Simulation summary

With DFT (r2SCAN), we obtain for the point defect Cu_{Cd} in Mg3CdO4 (Pmn2_1, No. 31) (1 in every 4 substituted) a substitution energy of 1.8 eV.
With PET-MAD-S 1.6 (machine-learned potential), we obtain for the point defect Ge_{In} (next to 3 Cu, 6 In and 2 Ni) in NiCuIn3 (P3m1, No. 156) (1 in every 18 substituted) a substitution energy of 0.6 eV.
Calculations on Cd substituting for Mg in MgRh4Zn2In (P4/mmm) (1 in 4) with r2SCAN+SOC yield a substitution energy of 0.9 eV.
Calculations on the point defect P_{Cu} in CuAlTe2 (I-42d, No. 122) (1 in every 8 substituted) with PET-OMat-S (machine-learned potential) yield a substitution energy of 2.2 eV.